Simulation summary

A metal with a share of the trapped electrons at interstitial H (charge -1; with two electrons trapped on metals) in amorphous mixed oxide of indium, gallium and zinc in the atomic proportions 5:1:3 was studied in HSE06 ΔSCF on r2SCAN geometries (remark: not checked against measurements; a learned potential made the glass; most sites may ionize in a larger cell; most sites include a lasting rearrangement of the glass; most sites are probably less stable than at charge +1), where its 1σ spread of the Zn 2p core-level binding-energy shift over 7 sites where that atom is Zn equals 0.11 eV. The metal atom (of those within 4 Å) whose 1s level changes most at an O vacancy (charge +2) in amorphous mixed oxide of indium, gallium and zinc in the atomic proportions 3:1:2 was studied in LAK ΔSCF on r2SCAN geometries (remark: not checked against measurements; a learned potential made the glass; some sites include a lasting rearrangement of the glass), where its 1σ spread of the Zn 2p core-level binding-energy shift over 12 sites where that atom is Zn equals 0.26 eV. Within LAK ΔSCF on r2SCAN geometries, the metal atom (of those within 4 Å) whose 1s level changes most at an O vacancy (charge +2) in amorphous mixed oxide of indium, gallium and zinc in the atomic proportions 3:1:1 (remark: not checked against measurements; a learned potential made the glass; some sites include a lasting rearrangement of the glass) is found to have a 1σ spread of the Zn 2p core-level binding-energy shift over 8 sites where that atom is Zn of 0.27 eV. Within LAK ΔSCF on r2SCAN geometries, the nearest metal to an H on metal at an O vacancy holding one H (charge -1; with two electrons trapped on metals) in amorphous InGaZnO4 (cooled at 3 K/ps) (remark: not checked against measurements; a learned potential made the glass; some sites may ionize in a larger cell; some sites include a lasting rearrangement of the glass; most sites are probably less stable than at charge +1) is found to have a 1σ spread of the Zn 2p core-level binding-energy shift over 14 sites where that atom is Zn of 0.19 eV.